| Compound | Case | Method | Remark | Result |
|---|---|---|---|---|
| Σ5 (310)[001] symmetric tilt grain boundary in fcc Cu | tension ⊥ GB, T = 0 K, fixed lateral cell, 40-site bicrystal, min. width 3.6 Å, GB–GB distance 12 Å, E$_{cut}$ 450 eV, ε vs. clean bicrystal length, tension > 0 | RPBE | - | normal stress at 0% strain 0.6 GPa; normal stress at 3% strain 4.5 GPa; normal stress at 6% strain 7.5 GPa; normal stress at 9% strain 9.6 GPa; normal stress at 12% strain 11.4 GPa; normal stress at 15% strain 12.7 GPa |
| Σ5 (310)[001] symmetric tilt grain boundary in bcc Mo | tension ⊥ GB, T = 0 K, fixed lateral cell, 52-site bicrystal, min. width 5.2 Å, GB–GB distance 13 Å, E$_{cut}$ 450 eV, ε vs. clean bicrystal length, tension > 0 | RPBE | - | normal stress at 0% strain -0.6 GPa; normal stress at 3% strain 9.7 GPa; normal stress at 6% strain 17.8 GPa; normal stress at 9% strain 24.0 GPa; normal stress at 10.5% strain 26.5 GPa |
| interstitial B at the Σ7 (321)[-111] symmetric tilt grain boundary in bcc W | boundary area 0.38 nm² per boron atom, laterally clamped tension normal to the boundary at 0 K, bicrystal with 60 sites, least width 5.5 Å, boundary spacing 13 Å, clean bicrystal length as gauge length, tension counted positive | r²SCAN | not fully relaxed | normal stress at 16.5% strain 23.7 GPa; normal stress at 18% strain 23.6 GPa |